First-principles data

| Compound | Symmetry | Case | Method | CBM depth below vacuum [eV] | measured |
|---|---|---|---|---|---|
| PdPtSe$_2$Te$_2$ | #14 | (010) surface plane, 6.5 Å film | hybrid DFT (HSE06) | 5.1 | - |
| Rh2O3(II)-type gallium oxide | - | (010) surface plane, 7.5 Å film | r2SCAN+D3(BJ)-ATM | 5.3 | Ga2O3 (C2/m): electron affinity = 4 eV (approximate) |
| Mg$_2$O$_3$Sr | #71 | (010) surface plane, 8.3 Å film | r2SCAN+D3(BJ)-ATM | 1.4 | - |
| MgMn$_2$O$_8$ | #164 | free-standing 2D crystal, 1 layer | HSE06+D3 | 6.3 | - |
| B8 barium oxide | - | (10$\bar{1}$0) surface plane, 9.7 Å film | HISS | 0.6 | BaO (Fm-3m): electron affinity = 0.57 eV |
| HfPtSe$_6$Sn | #8 | free-standing 2D crystal, 1 layer | rVV10 | 5.0 | - |
| AsAu$_2$RbS$_4$ | #23 | (100) surface plane, 9.3 Å film | TPSS | 4.1 | - |
| In$_2$S$_4$Te | #87 | (100) surface plane, 10.9 Å film | HLE17 | 5.7 | - |